Computed values

r²SCAN+rVV10 gives NaPa2Cl11 (Ibam) a V/N of 34.7 A^3/atom.